Computed values

Within DFT-r2SCAN, As$_2$GaIn$_5$Sb$_4$(100) [C2, No. 5] (13.4 Å slab) is found to have a surface energy of 0.45 J/m². Within r2SCAN+SOC, Ga$_2$SrZn(001) [Cmcm, No. 63] (6.7 Å slab) (remark: doubtful: it includes the strain energy of another functional's geometry) is found to have a surface energy of 0.61 J/m². CoMgZr(110) [Cmcm, No. 63] (12.4 Å slab) was studied in DFT-PBEsol, where its surface energy equals 1.73 J/m². Within DFT-PBEsol, BaGa$_2$LaPd$_2$(11$\bar{2}$0) [P$\bar{3}$m1, No. 164] (4.5 Å slab) is found to have a surface energy of 0.88 J/m². Within r2SCAN+rVV10, H$_5$NiSr$_2$(100) [I4mm, No. 107] (5.2 Å slab) is found to have a surface energy of 0.86 J/m². AuCs$_2$CuI$_6$(100) [I4/mmm, No. 139] (12.1 Å slab) was studied in r2SCAN+D4 (remark: doubtful: it includes the strain energy of another functional's geometry), where its surface energy equals 0.14 J/m². The (110) surface of CrIrGa2 [Fm-3m] (10.7 Å film) was studied in PET-OMat-S (machine-learned potential), where its surface energy equals 1.01 J/m². Cd$_2$Mg$_2$Se$_3$Te(11$\bar{2}$0) [R3m, No. 160] (10.8 Å slab) was studied in DFT-r2SCAN, where its surface energy equals 0.38 J/m². The (101) surface of CrPt [P4/mmm] (13.0 Å film) was studied in MACE-MPA-0 (machine-learned potential) (remark: not the ground state), where its surface energy equals 1.71 J/m². CaO$_3$Zr(0001) [R$\bar{3}$, No. 148] (10.1 Å slab) was studied in DFT-HSE06, where its surface energy equals 0.89 J/m². Within PET-OMat-S (machine-learned potential), the (11-20) surface of SrIr2CuGa4 [R-3m] (4.2 Å film) is found to have a surface energy of 0.88 J/m². Within mBEEF, Ge$_2$Rh$_2$U(100) [P4/nmm, No. 129] (4.1 Å slab) (remark: not the ground state; doubtful: it includes the strain energy of another functional's geometry) is found to have a surface energy of 1.19 J/m². Al$_2$Ni(100) [I4/mmm, No. 139] (8.0 Å slab) was studied in DFT-r2SCAN, where its surface energy equals 1.69 J/m². Within DFT-r2SCAN, the (100) surface of Zr2AuGe2 [P4/mbm] (10.2 Å film) is found to have a surface energy of 1.61 J/m². Within DFT-PBEsol, INa$_2$O$_6$Sc(11$\bar{2}$0) [R$\bar{3}$, No. 148] (5.5 Å slab) is found to have a surface energy of 1.16 J/m². Within r2SCAN+D3(BJ)-ATM, the (100) surface of CrB-type NbB [Cmcm] (4.9 Å film) is found to have a surface energy of 4.24 J/m². Within PET-OMat-S (machine-learned potential), the (001) surface of V3Cu2 [I4/mmm] (20.6 Å film) is found to have a surface energy of 1.93 J/m². Within DFT-PBEsol, CNNb$_2$Ta$_2$(11$\bar{2}$0) [P3m1, No. 156] (9.3 Å slab) is found to have a surface energy of 3.32 J/m². Ni$_2$TeY$_2$(11$\bar{2}$0) [P$\bar{6}$m2, No. 187] (4.0 Å slab) was studied in DFT-PBEsol, where its surface energy equals 1.22 J/m². The (0001) surface of Hf6In2N [P-3m1] (10.2 Å film) was studied in vdW-DF3-opt2 (remark: doubtful: it includes the strain energy of another functional's geometry), where its surface energy equals 1.95 J/m². Within r2SCAN+rVV10, CGaMnMo(11$\bar{2}$0) [P$\bar{3}$m1, No. 164] (7.4 Å slab) (remark: doubtful: it includes the strain energy of another functional's geometry) is found to have a surface energy of 2.41 J/m². Within CHGNet 0.3.0 (machine-learned potential), Ge$_2$Ni$_2$Sm(100) [I4/mmm, No. 139] (8.1 Å slab) is found to have a surface energy of 0.82 J/m². Within DFT-PBEsol, the (100) surface of Ca2In3 [Fdd2] (10.8 Å film) is found to have a surface energy of 0.77 J/m². CuFeZr$_3$(100) [C2/m, No. 12] (3.9 Å slab) was studied in HSE03 (remark: doubtful: it includes the strain energy of another functional's geometry), where its surface energy equals 1.79 J/m².